Calculated properties

ordered Hf0.25Zr0.25Ti0.5O2 (P2) / DFT-PBEsol / mixing energy relative to ZrTiO4 and HfTiO4 in the P2/c structure 0.164 meV atom⁻¹